Relaxed structures from a DFT study of these cases:
- a Ga vacancy with added H near the interface of SiO2 on the polar faces of GaN
- a Ga vacancy near the interface of SiO2 on the polar faces of GaN

They can include metastable forms and reference structures, such as a clean host or a free molecule. Learned potentials proposed many of the starting structures, and made any amorphous part.

A periodic cell (Ga78H7N75O73Si33), relaxed in r2SCAN:
266
Lattice="11.4786 0 0 -0.4415 11.4701 0 0.483 -0.349 25.1699" pbc="T T T"
N 2.287 8.862 0.428
N 8.446 7.216 0.509
N 4.581 11.126 0.599
N 9.366 4.195 0.697
N 6.235 4.894 0.74
N 3.207 5.746 0.709
N 0.1 6.493 0.708
N 5.398 8.024 0.68
N 1.872 0.475 0.844
N 0.993 3.482 0.846
N 10.694 9.576 0.821
N 7.709 10.367 0.84
N 10.3 1.202 0.905
N 7.183 1.94 0.894
N 4.095 2.737 0.962
Ga 4.057 9.36 1.208
Ga 3.703 0.897 1.343
Ga 8 5.446 1.263
Ga 1.862 7.075 1.254
Ga 10.239 7.748 1.251
Ga 7.184 8.562 1.321
Ga 1.013 10.103 1.313
Ga 6.746 0.128 1.378
Ga 8.963 2.445 1.436
Ga 2.746 4.009 1.431
Ga 11.106 4.753 1.359
Ga 4.982 6.216 1.363
Ga 0.549 1.717 1.5
Ga 5.864 3.2 1.52
Ga 9.441 10.903 1.492
N 1.876 7.057 3.234
N 10.233 7.788 3.24
N 4.072 9.331 3.208
N 6.738 0.136 3.337
N 3.661 0.905 3.325
N 11.128 4.735 3.318
N 8.044 5.508 3.252
N 4.967 6.268 3.304
N 7.172 8.549 3.274
N 1.002 10.084 3.274
N 0.566 1.69 3.421
N 8.935 2.45 3.389
N 5.851 3.204 3.435
N 2.748 3.987 3.364
N 9.402 10.858 3.415
Ga 3.193 5.784 3.934
Ga 0.1 6.534 3.901
Ga 8.49 7.272 3.932
Ga 5.392 8.063 3.908
Ga 2.327 8.825 3.917
Ga 10.725 9.551 3.946
Ga 4.529 11.094 3.947
Ga 1.896 0.388 3.964
Ga 10.271 1.182 4.026
Ga 7.173 1.914 4.01
Ga 4.066 2.693 4.002
Ga 0.982 3.487 3.998
Ga 9.357 4.253 3.965
Ga 6.299 5.012 3.972
Ga 7.619 10.33 3.964
N 1.881 0.388 5.919
N 7.157 1.929 5.948
N 0.98 3.47 5.931
N 9.35 4.255 5.918
N 6.292 5.014 5.916
N 3.2 5.77 5.874
N 0.101 6.529 5.875
N 8.484 7.286 5.896
N 5.399 8.06 5.881
N 2.321 8.831 5.87
N 10.727 9.564 5.9
N 7.617 10.334 5.92
N 4.533 11.107 5.904
N 10.269 1.171 5.974
N 4.062 2.706 5.955
Ga 8.923 2.462 6.545
Ga 11.129 4.739 6.536
Ga 1.884 7.044 6.497
Ga 10.248 7.798 6.542
Ga 7.16 8.555 6.545
Ga 9.396 10.826 6.55
Ga 6.737 0.139 6.568
Ga 3.639 0.9 6.557
Ga 0.58 1.679 6.57
Ga 5.842 3.236 6.563
Ga 2.734 4.009 6.562
Ga 8.033 5.522 6.601
Ga 4.955 6.285 6.567
Ga 4.083 9.323 6.567
Ga 0.999 10.084 6.573
N 1.907 7.037 8.425
N 6.758 0.151 8.525
N 3.633 0.914 8.509
N 0.594 1.664 8.527
N 8.912 2.456 8.473
N 5.838 3.24 8.512
N 2.693 4 8.506
N 11.124 4.713 8.48
N 4.929 6.119 8.46
N 10.237 7.797 8.498
N 7.229 8.579 8.504
N 3.997 9.426 8.467
N 0.985 10.092 8.548
N 9.415 10.809 8.5
N 8.019 5.515 8.566
H 6.295 8.32 8.84
Ga 10.257 1.169 9.029
Ga 0.143 6.52 9.008
Ga 4.045 2.743 9.077
Ga 9.359 4.224 9.143
Ga 2.335 8.785 9.137
Ga 4.546 11.123 9.137
Ga 1.901 0.389 9.232
Ga 7.161 1.954 9.151
Ga 0.957 3.457 9.201
Ga 3.215 5.791 9.195
Ga 8.494 7.276 9.233
Ga 10.729 9.538 9.222
Ga 7.659 10.356 9.197
Ga 6.252 5.026 9.277
N 10.225 1.175 10.905
N 0.223 6.517 10.872
N 3.984 2.752 10.96
N 7.124 1.946 11.094
N 9.351 4.206 11.079
N 3.232 5.756 11.119
N 2.381 8.788 11.069
N 7.736 10.354 11.132
N 4.538 11.132 11.105
N 0.892 3.423 11.22
N 8.51 7.27 11.199
N 1.926 0.399 11.285
N 6.213 4.949 11.276
N 10.793 9.484 11.258
Ga 4.169 9.282 11.445
Ga 11.102 4.841 11.618
N 5.496 8.043 11.59
Ga 6.788 0.142 11.715
Ga 3.752 1.027 11.735
Ga 0.429 1.562 11.717
Ga 8.919 2.415 11.681
Ga 5.717 3.115 11.744
Ga 10.35 7.593 11.687
Ga 9.532 10.898 11.704
Ga 2.714 3.996 11.807
Ga 8.011 5.451 11.792
Ga 1.9 7.004 11.784
Ga 1.118 10.018 11.912
Ga 4.915 6.271 12.027
Ga 7.266 8.612 11.965
O 10.641 6.043 13.071
O 10.954 0.331 13.204
O 4.891 2.044 13.217
H 2.709 3.927 13.333
H 1.686 6.934 13.294
O 6.69 -0.149 13.463
O 8.968 2.033 13.451
O 8.195 5.306 13.581
O 7.567 9.002 13.735
O 1.489 9.758 13.66
O 4.778 6.215 13.868
Si 9.84 0.963 14.28
Si 9.616 5.587 14.264
Si 7.12 10.393 14.444
Si 4.975 2.429 14.82
O 8.507 11.194 14.832
O 6.092 3.623 14.885
O 3.202 8.069 14.897
Si 2.408 9.48 14.941
O 10.158 4.269 15
O 3.556 10.64 14.973
Si 3.925 6.648 15.166
O 3.531 2.942 15.336
O 9.632 6.842 15.288
O 2.769 5.509 15.408
O 10.613 1.702 15.488
O 0.995 3.502 15.727
O 6.117 10.245 15.726
O 5.432 1.2 15.754
Si 10.907 3.222 15.971
Si 2.504 4.02 15.973
O 7.379 5.846 16.044
Si 4.747 11.079 15.987
Si 6.793 4.315 16.175
O 1.545 9.537 16.298
Si 8.528 6.949 16.452
O 4.782 6.788 16.578
O 7.921 3.301 16.727
O 8.19 8.524 16.678
O 10.508 9.869 16.865
O 5.634 4.441 17.309
O 10.363 3.358 17.508
Si 0.506 9.583 17.506
Si 9.03 9.651 17.502
O 4.241 10.806 17.5
O 2.664 4.061 17.559
O 8.12 10.975 17.702
Si 5.28 5.927 17.88
O 9.127 6.466 17.877
Si 8.83 3.205 18.075
O 0.527 8.163 18.31
O 0.929 10.789 18.526
O 6.613 6.427 18.706
O 8.583 1.82 18.852
Si 2.759 4.853 18.946
Si 4.883 -0.173 19.029
Si 8.017 0.317 19.012
O 4.08 5.799 18.951
O 9.381 9.189 19.023
O 8.365 4.364 19.12
Si 8.148 5.973 19.076
O 6.425 0.279 19.16
O 1.468 5.797 19.195
O 3.996 1.165 19.286
Si 1.003 7.294 19.596
O 2.893 3.662 20.007
O 4.031 10.051 20.013
Si 1.201 -0.143 20.053
O 2.283 8.039 20.244
O 1.646 1.396 20.282
Si 3.124 2.097 20.299
Si 9.44 10.102 20.368
O 8.151 11.071 20.357
O 8.613 6.632 20.468
O 10.699 11.106 20.472
O 11.249 7.126 20.659
Si 2.875 9.375 20.941
O 1.679 10.457 21.054
Si 9.789 7.367 21.305
O 9.507 8.954 21.49
O 3.956 2.184 21.678
O 5.349 0.034 22.329
O 3.244 8.938 22.471
Si 4.833 1.47 22.808
O 9.673 6.756 22.831
O 5.732 8.959 23.396
O 4.91 4.465 23.502
O 11.058 4.582 23.535
O 1.114 7.651 23.499
O 6.046 2.234 23.576
O 9.764 2.227 23.616
O 8.356 4.417 23.626
O 2.317 5.048 23.552
O 6.973 6.564 23.648
O 1.114 1.199 23.726
O 7.782 -0.243 23.8
O 4.274 6.908 23.791
O 8.318 8.64 23.825
Si 2.277 8.708 23.773
Ga 5.596 10.696 23.775
O 9.908 10.657 23.822
Ga 0.749 5.902 23.915
Si 8.527 7.054 23.936
O 1.624 10.205 23.868
O 3.697 1.026 23.952
Si 9.783 3.768 24.04
Ga 6.597 4.005 23.96
Ga 10.849 0.899 24.099
Si 3.768 5.383 24.081
Si 5.732 7.559 24.077
Si 8.441 10.174 24.238
Si 2.301 0.283 24.253
H 7.638 1.562 25.037
H 1.483 3.078 24.992
H 11.122 9.348 24.974
H 4.658 2.414 25.116

A periodic cell (Ga78H7N75O73Si33, charge +1, net moment 1 μB), relaxed in r2SCAN:
266
Lattice="11.4786 0 0 -0.4415 11.4701 0 0.483 -0.349 25.1699" pbc="T T T"
N 2.289 8.859 0.432
N 8.448 7.211 0.511
N 4.583 11.123 0.598
N 9.37 4.191 0.7
N 6.238 4.891 0.745
N 3.21 5.743 0.712
N 0.103 6.489 0.709
N 5.4 8.021 0.682
N 1.873 0.47 0.846
N 0.996 3.478 0.846
N 10.696 9.571 0.824
N 7.712 10.363 0.844
N 10.303 1.198 0.906
N 7.187 1.937 0.894
N 4.098 2.735 0.961
Ga 1.865 7.071 1.248
Ga 10.241 7.743 1.246
Ga 4.059 9.358 1.201
Ga 3.705 0.894 1.332
Ga 8.004 5.441 1.258
Ga 7.188 8.558 1.315
Ga 1.014 10.1 1.307
Ga 6.748 0.124 1.37
Ga 8.966 2.441 1.432
Ga 2.749 4.005 1.426
Ga 11.11 4.749 1.355
Ga 4.985 6.212 1.36
Ga 0.551 1.713 1.496
Ga 5.867 3.194 1.517
Ga 9.444 10.899 1.489
N 1.878 7.053 3.237
N 10.237 7.784 3.243
N 4.074 9.328 3.214
N 6.741 0.132 3.337
N 3.662 0.903 3.323
N 11.132 4.731 3.32
N 8.048 5.503 3.254
N 4.971 6.263 3.31
N 7.176 8.545 3.278
N 1.003 10.081 3.275
N 0.569 1.686 3.421
N 8.939 2.446 3.391
N 5.854 3.197 3.436
N 2.75 3.983 3.364
N 9.405 10.854 3.417
Ga 3.193 5.777 3.925
Ga 0.103 6.53 3.896
Ga 8.495 7.267 3.925
Ga 5.397 8.059 3.892
Ga 2.325 8.821 3.905
Ga 10.727 9.548 3.94
Ga 4.531 11.097 3.933
Ga 1.899 0.385 3.956
Ga 10.275 1.178 4.02
Ga 7.178 1.909 4.003
Ga 4.068 2.689 3.993
Ga 0.985 3.482 3.991
Ga 9.362 4.248 3.958
Ga 6.306 5.002 3.96
Ga 7.623 10.328 3.956
N 1.884 0.384 5.92
N 7.162 1.921 5.949
N 0.983 3.466 5.93
N 9.356 4.25 5.919
N 6.296 5.005 5.915
N 3.203 5.767 5.878
N 0.109 6.526 5.88
N 8.49 7.28 5.898
N 5.409 8.058 5.892
N 2.323 8.828 5.872
N 10.731 9.56 5.903
N 7.621 10.331 5.921
N 4.537 11.108 5.903
N 10.273 1.167 5.974
N 4.065 2.702 5.955
Ga 3.64 0.9 6.546
Ga 8.928 2.457 6.536
Ga 5.847 3.223 6.549
Ga 2.735 4 6.55
Ga 11.134 4.734 6.527
Ga 4.964 6.275 6.508
Ga 1.888 7.041 6.493
Ga 10.255 7.794 6.533
Ga 7.177 8.554 6.53
Ga 4.087 9.325 6.501
Ga 9.402 10.824 6.541
Ga 6.743 0.134 6.559
Ga 0.583 1.675 6.56
Ga 8.04 5.513 6.588
Ga 1 10.084 6.565
N 4.917 6.055 8.445
N 1.91 7.04 8.434
N 3.945 9.479 8.439
N 6.76 0.14 8.531
N 3.633 0.908 8.51
N 0.598 1.664 8.525
N 8.915 2.453 8.471
N 5.837 3.229 8.51
N 2.699 4.004 8.503
N 11.129 4.713 8.478
N 10.239 7.797 8.499
N 7.231 8.575 8.508
N 9.419 10.807 8.501
N 8.022 5.511 8.567
N 0.996 10.092 8.556
H 6.296 8.316 8.83
Ga 10.261 1.17 9.019
Ga 0.136 6.516 9.004
Ga 7.167 1.949 9.141
Ga 4.041 2.737 9.072
Ga 9.367 4.217 9.136
Ga 1.897 0.396 9.232
Ga 0.956 3.453 9.193
Ga 3.165 5.768 9.204
Ga 8.505 7.27 9.222
Ga 2.291 8.775 9.161
Ga 10.727 9.539 9.216
Ga 7.668 10.361 9.191
Ga 4.554 11.172 9.154
Ga 6.286 4.972 9.276
N 10.228 1.179 10.899
N 0.227 6.518 10.871
N 3.985 2.756 10.958
N 7.124 1.946 11.092
N 9.351 4.207 11.077
N 3.226 5.765 11.124
N 2.381 8.787 11.096
N 7.738 10.354 11.137
N 4.54 11.143 11.124
N 0.892 3.426 11.221
N 8.503 7.271 11.195
N 1.927 0.404 11.292
N 6.214 4.948 11.277
N 10.789 9.482 11.262
Ga 11.1 4.842 11.618
Ga 4.101 9.36 11.556
Ga 6.805 0.154 11.732
Ga 0.427 1.569 11.721
Ga 8.923 2.416 11.676
Ga 5.719 3.101 11.746
Ga 10.355 7.587 11.692
N 5.477 8.061 11.728
Ga 9.542 10.91 11.699
Ga 3.741 1.048 11.76
Ga 2.706 3.984 11.808
Ga 8.018 5.446 11.795
Ga 1.888 6.995 11.808
Ga 1.091 10.035 11.925
Ga 4.894 6.189 12.043
Ga 7.344 8.63 11.988
O 10.623 6.057 13.061
O 10.96 0.334 13.198
O 4.888 2.037 13.219
H 2.74 3.952 13.333
H 1.675 6.937 13.316
O 8.941 2.001 13.439
O 6.212 11.263 13.462
O 8.182 5.32 13.58
O 1.512 9.775 13.656
O 7.521 8.957 13.769
O 4.812 6.302 13.865
Si 9.834 0.954 14.276
Si 9.606 5.593 14.265
Si 7.103 10.374 14.464
Si 4.969 2.434 14.828
O 8.505 11.167 14.8
O 6.072 3.642 14.876
O 3.193 8.084 14.893
O 10.153 4.259 14.964
Si 2.407 9.501 14.957
O 3.567 10.649 14.971
Si 3.928 6.674 15.181
O 3.518 2.931 15.334
O 9.632 6.841 15.291
O 2.804 5.502 15.368
O 10.606 1.703 15.474
O 0.99 3.519 15.706
O 5.445 1.208 15.753
O 6.113 10.249 15.751
Si 10.903 3.226 15.956
Si 2.501 4.025 15.966
O 7.374 5.857 16.038
Si 4.745 11.091 16.005
Si 6.784 4.328 16.172
O 1.543 9.559 16.304
Si 8.526 6.956 16.456
O 4.781 6.81 16.584
O 7.91 3.309 16.713
O 8.194 8.533 16.672
O 10.51 9.875 16.862
O 5.621 4.456 17.299
O 10.353 3.369 17.486
O 2.651 4.093 17.547
Si 0.502 9.593 17.518
Si 9.034 9.657 17.506
O 4.222 10.82 17.506
O 8.124 10.982 17.693
Si 5.276 5.938 17.888
O 9.124 6.474 17.879
Si 8.822 3.212 18.063
O 0.53 8.167 18.306
O 0.923 10.796 18.537
O 6.612 6.434 18.704
O 8.578 1.826 18.836
Si 2.753 4.864 18.948
Si 4.88 -0.168 19.041
Si 8.017 0.322 19.005
O 4.073 5.813 18.95
O 9.386 9.196 19.024
O 6.426 0.278 19.148
O 8.359 4.369 19.108
Si 8.146 5.977 19.079
O 1.462 5.805 19.202
O 3.997 1.169 19.302
Si 0.998 7.303 19.6
O 2.897 3.665 19.996
O 4.035 10.05 20.015
Si 1.199 -0.135 20.067
O 2.276 8.05 20.248
O 1.641 1.406 20.287
Si 3.12 2.103 20.308
Si 9.437 10.108 20.373
O 8.152 11.082 20.351
O 8.608 6.631 20.471
O 10.7 11.105 20.489
O 11.242 7.139 20.658
Si 2.876 9.381 20.946
O 1.689 10.473 21.063
Si 9.782 7.371 21.308
O 9.49 8.956 21.493
O 3.945 2.194 21.692
O 5.355 0.043 22.321
O 3.247 8.942 22.474
Si 4.831 1.473 22.81
O 9.674 6.755 22.832
O 5.733 8.957 23.397
O 4.916 4.468 23.502
O 11.061 4.577 23.538
O 1.118 7.644 23.5
O 6.043 2.235 23.585
O 9.762 2.222 23.621
O 8.36 4.419 23.633
O 2.319 5.04 23.556
O 1.116 1.196 23.727
O 6.972 6.559 23.65
O 7.785 -0.246 23.805
O 4.271 6.909 23.795
O 8.315 8.633 23.833
Si 2.279 8.704 23.772
O 9.911 10.65 23.827
Ga 5.599 10.696 23.764
Ga 0.752 5.896 23.911
Si 8.527 7.047 23.937
O 1.618 10.197 23.875
O 3.702 1.011 23.956
Si 9.785 3.764 24.041
Ga 6.6 4.005 23.958
Ga 10.851 0.894 24.095
Si 3.77 5.381 24.08
Si 5.732 7.556 24.076
Si 8.443 10.168 24.239
Si 2.302 0.276 24.252
H 7.642 1.559 25.037
H 1.486 3.074 24.992
H 11.122 9.344 24.977
H 4.667 2.414 25.116

A periodic cell (Ga78H7N75O73Si33, charge +2), relaxed in r2SCAN:
266
Lattice="11.4786 0 0 -0.4415 11.4701 0 0.483 -0.349 25.1699" pbc="T T T"
N 2.294 8.862 0.431
N 8.452 7.218 0.513
N 4.589 11.128 0.603
N 9.373 4.198 0.706
N 6.243 4.9 0.746
N 3.216 5.747 0.714
N 0.108 6.493 0.71
N 5.404 8.027 0.681
N 1.881 0.474 0.849
N 10.701 9.575 0.828
N 7.716 10.37 0.847
N 10.309 1.202 0.911
N 7.191 1.943 0.899
N 1.002 3.483 0.853
N 4.101 2.737 0.961
Ga 1.868 7.076 1.249
Ga 10.245 7.748 1.247
Ga 4.063 9.36 1.204
Ga 3.711 0.896 1.34
Ga 8.01 5.45 1.264
Ga 7.192 8.563 1.317
Ga 1.02 10.101 1.312
Ga 6.755 0.129 1.378
Ga 8.972 2.447 1.435
Ga 2.754 4.012 1.431
Ga 11.115 4.755 1.357
Ga 4.989 6.222 1.363
Ga 0.559 1.718 1.498
Ga 5.871 3.203 1.518
Ga 9.449 10.903 1.492
N 1.883 7.058 3.24
N 10.241 7.789 3.245
N 4.078 9.333 3.212
N 6.744 0.139 3.342
N 3.667 0.907 3.329
N 11.137 4.737 3.324
N 8.051 5.509 3.26
N 4.975 6.27 3.309
N 7.18 8.551 3.277
N 1.009 10.085 3.281
N 0.574 1.692 3.426
N 8.944 2.451 3.395
N 5.858 3.207 3.438
N 2.756 3.989 3.371
N 9.41 10.86 3.421
Ga 3.202 5.786 3.933
Ga 0.108 6.536 3.899
Ga 8.498 7.275 3.931
Ga 5.402 8.066 3.905
Ga 2.335 8.825 3.916
Ga 10.732 9.551 3.945
Ga 4.537 11.094 3.945
Ga 1.904 0.387 3.963
Ga 10.28 1.182 4.027
Ga 7.181 1.915 4.008
Ga 4.075 2.693 4
Ga 0.99 3.488 3.996
Ga 9.366 4.254 3.965
Ga 6.306 5.014 3.971
Ga 7.627 10.331 3.962
N 1.885 0.391 5.924
N 0.986 3.473 5.938
N 9.357 4.258 5.924
N 6.295 5.019 5.923
N 3.207 5.774 5.885
N 0.106 6.531 5.883
N 8.489 7.289 5.901
N 5.405 8.065 5.885
N 2.325 8.834 5.879
N 10.732 9.566 5.905
N 7.623 10.338 5.922
N 4.538 11.11 5.908
N 10.275 1.174 5.978
N 7.163 1.932 5.95
N 4.068 2.708 5.959
Ga 8.929 2.463 6.546
Ga 11.135 4.742 6.536
Ga 1.886 7.048 6.496
Ga 10.252 7.802 6.542
Ga 7.167 8.561 6.545
Ga 6.743 0.143 6.568
Ga 3.643 0.902 6.557
Ga 0.585 1.681 6.573
Ga 5.848 3.237 6.561
Ga 2.742 4.011 6.558
Ga 8.039 5.525 6.601
Ga 4.963 6.294 6.567
Ga 4.089 9.327 6.565
Ga 1.002 10.09 6.575
Ga 9.4 10.83 6.551
N 1.908 7.042 8.435
N 6.76 0.151 8.527
N 3.633 0.916 8.512
N 0.599 1.668 8.533
N 8.917 2.458 8.475
N 5.842 3.237 8.51
N 2.693 4.003 8.513
N 11.131 4.715 8.489
N 4.931 6.12 8.47
N 10.241 7.799 8.504
N 7.231 8.581 8.507
N 3.997 9.433 8.469
N 9.42 10.811 8.503
N 8.023 5.514 8.57
N 0.988 10.099 8.554
H 6.298 8.319 8.839
Ga 10.261 1.169 9.034
Ga 0.142 6.522 9.006
Ga 4.053 2.737 9.073
Ga 9.362 4.222 9.147
Ga 2.337 8.794 9.135
Ga 4.551 11.129 9.142
Ga 1.903 0.394 9.245
Ga 7.167 1.952 9.152
Ga 0.958 3.453 9.211
Ga 3.214 5.79 9.181
Ga 8.497 7.277 9.234
Ga 10.73 9.54 9.23
Ga 7.663 10.358 9.198
Ga 6.26 5.016 9.276
N 10.226 1.179 10.907
N 0.22 6.521 10.878
N 3.983 2.755 10.957
N 7.125 1.948 11.093
N 9.353 4.207 11.082
N 3.219 5.759 11.127
N 2.379 8.799 11.071
N 7.736 10.355 11.136
N 4.539 11.139 11.109
N 0.887 3.423 11.243
N 8.508 7.271 11.198
N 1.928 0.405 11.294
N 6.212 4.947 11.274
N 10.789 9.486 11.263
Ga 4.16 9.306 11.468
Ga 11.095 4.845 11.637
N 5.488 8.045 11.61
Ga 6.791 0.149 11.724
Ga 0.42 1.553 11.749
Ga 8.918 2.416 11.689
Ga 10.344 7.6 11.703
Ga 9.531 10.905 11.71
Ga 3.753 1.032 11.756
Ga 5.722 3.112 11.751
Ga 2.717 3.989 11.785
Ga 8.011 5.452 11.794
Ga 1.896 7.021 11.751
Ga 1.105 10.03 11.921
Ga 4.924 6.258 12.023
Ga 7.276 8.616 11.96
O 10.643 6.057 13.076
O 10.966 0.345 13.204
O 4.887 2.035 13.207
H 2.745 3.937 13.324
H 1.676 6.963 13.28
O 8.95 2.009 13.449
O 6.673 -0.166 13.464
O 8.195 5.308 13.574
O 7.516 8.976 13.741
O 1.469 9.743 13.66
O 4.783 6.218 13.856
Si 9.834 0.954 14.285
Si 9.612 5.587 14.272
Si 7.103 10.383 14.455
Si 4.963 2.427 14.818
O 3.174 8.047 14.849
O 8.513 11.159 14.797
O 6.075 3.624 14.875
Si 2.394 9.47 14.941
O 10.158 4.255 14.975
O 3.555 10.616 14.959
Si 3.906 6.638 15.156
O 3.506 2.94 15.299
O 2.748 5.491 15.339
O 9.627 6.839 15.291
O 10.591 1.693 15.496
O 5.405 1.194 15.748
O 0.981 3.489 15.719
O 6.107 10.25 15.736
Si 10.89 3.216 15.973
Si 2.483 4.014 15.958
O 7.366 5.85 16.029
Si 4.727 11.072 15.993
Si 6.783 4.318 16.171
O 1.547 9.513 16.301
Si 8.516 6.95 16.453
O 4.748 6.776 16.565
O 7.91 3.303 16.714
O 8.183 8.527 16.664
O 10.51 9.855 16.856
O 5.618 4.444 17.297
O 10.345 3.369 17.502
O 2.667 4.096 17.534
Si 0.501 9.569 17.51
Si 9.03 9.647 17.497
O 4.21 10.796 17.496
O 8.129 10.978 17.685
Si 5.268 5.927 17.879
O 9.114 6.466 17.876
Si 8.812 3.207 18.071
O 0.525 8.15 18.31
O 0.927 10.775 18.525
O 6.602 6.435 18.692
O 8.568 1.819 18.84
Si 2.752 4.86 18.941
Si 4.876 -0.181 19.025
Si 8.013 0.312 18.996
O 4.071 5.809 18.95
O 9.376 9.182 19.017
O 6.42 0.263 19.131
O 8.34 4.364 19.112
Si 8.134 5.974 19.076
O 1.46 5.792 19.204
O 3.995 1.159 19.286
Si 0.994 7.289 19.603
Si 1.19 -0.15 20.049
O 2.894 3.653 19.982
O 4.031 10.051 20.021
O 1.63 1.393 20.264
Si 3.106 2.089 20.28
O 2.272 8.036 20.257
O 8.142 11.07 20.344
Si 9.427 10.097 20.362
O 8.599 6.626 20.471
O 10.691 11.094 20.473
O 11.239 7.127 20.663
Si 2.866 9.376 20.939
O 1.678 10.466 21.058
Si 9.777 7.366 21.301
O 9.485 8.951 21.49
O 3.919 2.172 21.678
O 5.412 0.068 22.319
O 3.246 8.959 22.478
Si 4.816 1.479 22.794
O 9.675 6.757 22.833
O 5.725 8.963 23.398
O 4.92 4.465 23.501
O 11.071 4.571 23.543
O 1.123 7.642 23.499
O 9.757 2.221 23.638
O 6.019 2.263 23.568
O 8.371 4.424 23.629
O 2.322 5.033 23.562
O 1.125 1.207 23.739
O 6.976 6.558 23.654
O 7.786 -0.237 23.813
O 4.283 6.901 23.786
O 8.307 8.639 23.835
Si 2.276 8.709 23.77
Ga 5.603 10.697 23.784
O 9.916 10.654 23.834
O 3.716 0.978 23.943
Ga 0.754 5.897 23.906
Si 8.533 7.054 23.936
O 1.601 10.196 23.882
Si 9.792 3.766 24.046
Ga 6.616 4.044 23.957
Ga 10.858 0.897 24.092
Si 3.769 5.382 24.084
Si 5.737 7.56 24.075
Si 8.446 10.173 24.241
Si 2.301 0.272 24.254
H 7.658 1.563 25.042
H 1.493 3.081 24.998
H 11.13 9.349 24.981
H 4.666 2.417 25.116
